Computed values

r²SCAN predicts that Co6GeSi in P-3m1 has a bulk elastic modulus of 197 GPa.
r²SCAN gives CaScMg7Sn in No. 123 a ρ of 2.55 g/cm^3, an energy above the convex hull of competing phases of 100 meV per atom, an atomization energy per atom of 2.26 eV/atom and a Fermi-level density of states of 0.49 per eV per atom.